Computed values

the reaction SiH3Cl* → SiH2Cl* + H* on Si-terminated IrSi(011) (axes b < a < c) precovered with 7.6 Si per nm², 1.57 nm² cell | rev-vdW-DF2 | Si-H bond length in the transition state (breaking bond): 1.64 Å | abs(ν_imag) at the TS, rigid slab: 168 cm^-1 | net Bader charge of the adsorbate at the transition state: -0.21 e | ZPE difference between transition state and initial state: -0.06 eV
reaction SiH* → H* + Si* on Si-terminated Mo3Si(110) precovered with 14.8 Si per nm², 1.35 nm² cell | rev-vdW-DF2 (remark: the layer has a lower arrangement that the search missed) | Si-H bond length in the transition state (breaking bond): 1.87 Å | abs(ν_imag) at the TS, rigid slab: 802 cm^-1 | net Bader charge of the adsorbate at the transition state: -0.10 e | ZPE difference between transition state and initial state: -0.10 eV
the reaction SiHCl3* → SiCl3* + H* on Ru/Si-terminated CsCl-type RuSi(110) precovered with 12.3 O per nm², 0.97 nm² cell | rev-vdW-DF2 (remark: the layer has a lower arrangement that the search missed; the barrier may be too high, as the path starts above the reactants' lowest state; the surface itself rearranges; counts from the reactant's rearranged layer; the top may be too high, as its layer is in a higher form than the reactant's; the search may have missed a lower arrangement of the layer; may include a further rebuilding of the surface) | Si-H bond length in the transition state (breaking bond): 1.99 Å | abs(ν_imag) at the TS, rigid slab: 188 cm^-1 | net Bader charge of the adsorbate at the transition state: -0.15 e | ZPE difference between transition state and initial state: -0.10 eV
SiH3Cl* → SiH2Cl* + H* on tetragonal WSi2(112), Si-terminated, 4.0 N(CH3)2 nm⁻² precoverage, 1.24 nm² cell | rev-vdW-DF2 | Si-H bond length in the transition state (breaking bond): 1.63 Å | abs(ν_imag) at the TS, rigid slab: 181 cm^-1 | net Bader charge of the adsorbate at the transition state: -0.24 e | ZPE difference between transition state and initial state: -0.08 eV